According to DFT-PBE, Co1 Mo1 Si1 (No. 216) has a density of states within about 0.2 eV of the Fermi energy of 1.264 states/eV per atom, an average band velocity magnitude at EF of 1.809 10⁵ m/s, a near-EF spin polarization of 52.57 % and a largest local magnetic moment (spin contribution) of 0.444 μB.
According to DFT-PBEsol, a (110) slab of Heusler AuAgZn₂ (4.4 Å film) has a density of states within about 0.2 eV of the Fermi energy of 0.535 states/eV per atom.
According to DFT-PBE, a (112̄0) slab of As1 Cd1 Ge1 P1 (No. 160) (6.2 Å film) has a density of states within about 0.2 eV of the Fermi energy of 0.298 states/eV per atom.
According to PBEsol+D3(BJ), Ba1 Ge3 (No. 194) (remark: doubtful) has a density of states within about 0.2 eV of the Fermi energy of 0.285 states/eV per atom.
At the PBEsol+SOC level, a (010) film of Zr3RuW2Si3 (about 12 Å thick ({10-10} on the underlying hexagonal axes)) shows a density of states within about 0.2 eV of the Fermi energy of 0.758 states/eV per atom.
According to DFT (LDA), the (001) surface of rock-salt ScS (Fm-3m) (7.7 Å film) has a density of states within about 0.2 eV of the Fermi energy of 0.472 states/eV per atom.
According to DFT-PBEsol, a (001) slab of Cr1 N3 Ti2 (No. 71) (8.8 Å film) has a density of states within about 0.2 eV of the Fermi energy of 0.415 states/eV per atom, a near-EF spin polarization of 7.66 % and a largest local magnetic moment (spin contribution) of 1.784 μB.
According to DFT-r2SCAN, IrRh2Sn (I4/mmm) has a density of states within about 0.2 eV of the Fermi energy of 1.108 states/eV per atom and an average band velocity magnitude at EF of 2.337 10⁵ m/s.
At the DFT-PBEsol level, a (112̄0) slab of Al2 As1 Ga1 Sr1 (No. 156) (6.4 Å film) shows a density of states within about 0.2 eV of the Fermi energy of 0.454 states/eV per atom.
At the DFT-PBEsol level, a (001)-oriented slab of Sb1 Sc1 (about 12 Å thick, with Al for the outermost Sc) shows a density of states within about 0.2 eV of the Fermi energy of 0.425 states/eV per atom.
At the DFT-PBE level, a (110) slab of ordered Zr₀.₅Ti₀.₅Si₂ (No. 22) (4.3 Å film) (remark: doubtful) shows a density of states within about 0.2 eV of the Fermi energy of 0.433 states/eV per atom.
According to DFT-PBEsol, the (001) surface of tetragonal WSi2 (I4/mmm) (3.9 Å film) has a density of states within about 0.2 eV of the Fermi energy of 1.152 states/eV per atom.